Simulation summary

one Cu atom on free-standing pristine monolayer 1T-HfS2 | RPBE on r²SCAN+rVV10 geometries (remark: not checked against measurements; may not be converged) | Eb for penetration through the sheet, from the landing site 2.60 eV
gaseous Pd(iPrCp)2 | PBE0-D3(BJ) (remark: a ground state's spin is unsure) | permanent dipole moment 0.40 D | highest occupied molecular orbital (HOMO) energy -4.51 eV | computed HOMO-LUMO energy gap 2.79 eV | zero-point vibrational energy (ZPVE) 878.1 kJ/mol | standard molar entropy S°_m(298 K) 585 J/(mol K) | strongest infrared absorption peak, harmonic wavenumber 3123 cm^-1
the reaction Mo(NH2)(CO)* → Mo(NH2)* + CO* on Mo/N-terminated β-Mo2N(001) | optB88-vdW//rev-vdW-DF2 (remark: the same calculation in rev-vdW-DF2 missed its lab check) | ETS − EIS, with the adsorbed reactant as initial state 0.60 eV
amorphous In-Ga-Zn-O (In:Ga:Zn = 4:2:3), Zn atom (bonded to 4 O at 1.86 to 2.13 Å), sample 6, generated by quenching, no defect introduced | r²SCAN (remark: such values missed their lab check; a learned potential made the glass) | ⁶⁷Zn quadrupolar coupling constant C_Q 30.4 MHz | electric-field-gradient (EFG) asymmetry η 0.47
SiO2(101) (α-cristobalite, single SiOH: 4.9 nm⁻²), C atom (in C7H11HfO2; bonded to H, 2 C and Hf; one of 4 alike) of the adsorbed product of the step O-Hf(MeCp)2(OMe)* + H2O → O-Hf(MeCp)(OH)(OMe)* + MeCpH (earlier: Hf(MeCp)2Me(OMe) binds at O-H and loses Me as CH4), coverage 0.61 × 10¹⁴ cm⁻² | PBEsol ΔSCF on r²SCAN+rVV10 geometries (remark: its lab check passed, but had no case like this; the product may have lower forms) | C 1s XPS peak position on a binding-energy scale zeroed at the adsorbate-free surface's vacuum level and calibrated with one measured line 290.43 eV
oxygen–rubidium neutral-atom pair in isolation, lowest-lying state found, measured from the free-atom dissociation limit | scalar-relativistic PBE0 (remark: not checked against measurements) | pair potential V(r) at r = 0.15 Å 9843.6 eV | pair potential V(r) at r = 0.2 Å 5726.0 eV | pair potential V(r) at r = 0.25 Å 3688.4 eV | pair potential V(r) at r = 0.3 Å 2440.7 eV | pair potential V(r) at r = 0.35 Å 1664.4 eV | pair potential V(r) at r = 0.4 Å 1170.7 eV
gaseous CHClBr2⁻, doublet, in loosely held pieces, anion of: dibromochloromethane | ωB97X-D3(BJ) | charge on the C atom from Hirshfeld population analysis (HPA) -0.11 e | charge on the H atom from Hirshfeld population analysis (HPA) 0.04 e | charge on the Cl atom from Hirshfeld population analysis (HPA) -0.05 e | lowest net atomic charge on Br from Hirshfeld population analysis -0.82 e | maximum Hirshfeld partial charge among the Br atoms -0.05 e | spin population (Hirshfeld) of the carbon atom 0.67
the gas-phase reaction Ti(NEtMe)4 → TiH(NEtMe)3 + MeN=CHMe | ωB97M(2)//PBE0-D3(BJ) (remark: not checked against measurements) | ΔH_rxn at 298 K 171.3 kJ/mol